{"compound": "Pd2ZrHf2", "space_group": "No. 127", "method": "r2SCAN meta-GGA", "mean Bader effective charge QB of Hf [e]": 1.42, "mean Bader effective charge QB of Zr [e]": 0.85, "mean Bader effective charge QB of Pd [e]": -1.84}
{"compound": "RbY2AgS4", "space_group": "Cmcm", "method": "r2SCAN+rVV10", "energy separation between the two highest valence bands [eV]": 0.13}
{"compound": "CuLaO3", "space_group": "No. 221", "method": "HSE06 hybrid DFT", "largest absolute integrated magnetization in any Cu atomic sphere [Bohr magnetons]": 0.98}
{"compound": "FeLi2F6", "space_group": "No. 136", "method": "r2SCAN+U", "formation energy relative to the convex hull [meV per atom]": 0.0, "theoretical density [g cm⁻³]": 3.25}